compound	symmetry	method	theoretical least direct gap [eV]
Si(CN2)2	P-4n2	PBE	4.43